Simulation summary

Within r2SCAN meta-GGA, NbGa3B2 (niobium gallium boride) (P2/c, no. 13) is found to have a density of 6.11 g/cm³, an energy above competing phases of 71 meV/atom, a cohesive energy of 4.86 eV/atom and a states at Fermi level of 0.18 per eV per atom.
Ru3S5F2 (Pca2_1, no. 29) was studied in r²SCAN+rVV10 (remark: the magnetic order is undecided), where its magnetic moment equals 0.00 μB per atom.
La3Y2Si5 (Amm2) was studied in r2SCAN meta-GGA, where its density equals 5.01 g/cm³, its energy above competing phases equals 8 meV/atom, its cohesive energy equals 5.17 eV/atom and its states at Fermi level equals 0.59 per eV per atom.
Within r2SCAN meta-GGA, the (10-11) surface of SrAl12O19 (P63/mmc) (remark: may be polar) is found to have a surface energy of 2.34 J/m².
K2NaMnH6 (potassium sodium manganese hydride) (P-3m1, no. 164) was studied in r2SCAN meta-GGA (remark: the magnetic order is undecided), where its largest atomic moment equals 1.57 μB, its magnetisation equals 0.00 T and its lead of parallel spins over the best other order equals -1 meV per magnetic atom.
MnZrGeN3 (C2, no. 5) was studied in r2SCAN meta-GGA (remark: the magnetic order is undecided), where its largest atomic moment equals 3.76 μB, its magnetisation equals 0.10 T, its size of the spin polarisation at Fermi level equals 6 % and its lead of parallel spins over the best other order equals -279 meV per magnetic atom.
Within r2SCAN meta-GGA, KBaAs (F-43m) is found to have a magnetic moment of 0.00 μB per atom.
BaAgZnO3 (barium silver zinc oxide) (Cm, no. 8) was studied in r2SCAN meta-GGA, where its formation energy equals -1.54 eV per atom.